Simulation summary

Calculations on a (110)-oriented surface of MoIr2Al [P4/mmm, tetragonal] (8.0 Å thick film) with rev-vdW-DF2 yield a D(E) averaged from about 0.2 eV below to about 0.2 eV above EF of 0.764 states/eV per atom.
With PBEsol+SOC, we obtain for Ta2VFe [P4/mmm, tetragonal] a D(E) averaged from about 0.2 eV below to about 0.2 eV above EF of 0.687 states/eV per atom, a maximum site-projected spin moment of 0.471 μ_B and a largest single-atom μ_orb (magnitude) of 0.018 μ_B.
Calculations on a (10-10)-oriented surface of Ti2Co3Si [P63/mmc, hexagonal] (4.1 Å thick film) with DFT (r2SCAN) yield a D(E) averaged from about 0.2 eV below to about 0.2 eV above EF of 0.970 states/eV per atom.
Calculations on the (0001) surface of TiMo2 [P-3m1] (8.3 Å film) with DFT-LDA yield a D(E) averaged from about 0.2 eV below to about 0.2 eV above EF of 1.056 states/eV per atom.
With DFT (PBEsol), we obtain for a (010)-oriented surface of Y4AlCl5 [C2/m, monoclinic] (5.6 Å thick film) a D(E) averaged from about 0.2 eV below to about 0.2 eV above EF of 0.760 states/eV per atom.
Calculations on a 2D slab of HfTiVSe6 [Cm, monoclinic] (number of layers: 1) with vdW-DF-cx yield a D(E) averaged from about 0.2 eV below to about 0.2 eV above EF of 0.504 states/eV per atom, a degree of spin polarisation around EF of 82.21 % and a maximum site-projected spin moment of 1.290 μ_B.
Calculations on a (100)-oriented surface of LaRhPdSbAs [P4/nmm, tetragonal] (17.9 Å thick film) with r²SCAN+SOC yield a D(E) averaged from about 0.2 eV below to about 0.2 eV above EF of 0.508 states/eV per atom.
Calculations on Ba3Ca [P-6m2] with WC yield a D(E) averaged from about 0.2 eV below to about 0.2 eV above EF of 1.588 states/eV per atom and an average vF of 1.859 10⁵ m/s.
With DFT (PBEsol), we obtain for a (101)-oriented surface of TaRh [P4/mmm, tetragonal] (4.6 Å thick film) a D(E) averaged from about 0.2 eV below to about 0.2 eV above EF of 1.237 states/eV per atom.
With hybrid DFT (HSE06), we obtain for a (100)-oriented surface of SrLa4Pt4 [I4/m, tetragonal] (4.8 Å thick film) a D(E) averaged from about 0.2 eV below to about 0.2 eV above EF of 0.630 states/eV per atom.
Calculations on the (010) surface of La3In2Ga2 [C2/m] (10.4 Å film) with DFT (r2SCAN) yield a D(E) averaged from about 0.2 eV below to about 0.2 eV above EF of 0.849 states/eV per atom.
Calculations on La6AlTe2 [P-62m] with HISS yield a D(E) averaged from about 0.2 eV below to about 0.2 eV above EF of 1.075 states/eV per atom.
With HSE12s, we obtain for PdNiGe [P-62m] a D(E) averaged from about 0.2 eV below to about 0.2 eV above EF of 0.207 states/eV per atom.
Calculations on a (100)-oriented surface of Sc5AsSe5 [C2/m, monoclinic] (11.4 Å thick film) with hybrid DFT (HSE06) yield a D(E) averaged from about 0.2 eV below to about 0.2 eV above EF of 0.420 states/eV per atom.
Calculations on a (110)-oriented surface of PtNiGa [C2/m, monoclinic] (10.2 Å thick film) with DFT (r2SCAN) yield a D(E) averaged from about 0.2 eV below to about 0.2 eV above EF of 0.570 states/eV per atom.
Calculations on a (0001)-oriented surface of Ag4Cu [R-3m, rhombohedral] (11.4 Å thick film) with DFT (PBEsol) yield a D(E) averaged from about 0.2 eV below to about 0.2 eV above EF of 0.280 states/eV per atom.